crystal; symmetry; case; functional; result
intermetallic TiIr; Cmmm; +0.75% (001) biaxial strain; r2SCAN; "longest Ir bond length in the first coordination shell 3.092 Å; strain along the (001) plane normal -0.451 %"
iridium indium boride Ir2In2B; Immm; under an applied pressure of 3 GPa; r2SCAN; "longest Ir bond length in the first coordination shell 2.115 Å; volumetric strain -1.759 %"
B19 WIr; Pmma; -0.75% biaxial strain in the (010) plane; r2SCAN; "longest Ir bond length in the first coordination shell 2.790 Å; strain along the (010) plane normal 0.428 %"
AuCd-type IrMo; -; +2% (001) biaxial strain; PBEsol; "longest Ir bond length in the first coordination shell 2.800 Å; strain along the (001) plane normal -1.222 %"
intermetallic HfIrCu; Cmcm; -1.6% (010) biaxial strain; r2SCAN; "longest Ir bond length in the first coordination shell 3.097 Å; strain along the (010) plane normal 1.913 %"